{"formula": "amorphous InGaZnO4 of low density (5.24 g/cm³)", "case": "O atom (bonded to 1 In and 2 Zn at 1.83 to 2.11 Å), defect-free, quenched sample 6", "xc": "r²SCAN", "remark": "such values missed their lab check; a learned potential made the glass", "quadrupole coupling C_Q of ¹⁷O [MHz]": 5.12, "field-gradient asymmetry η": 0.35}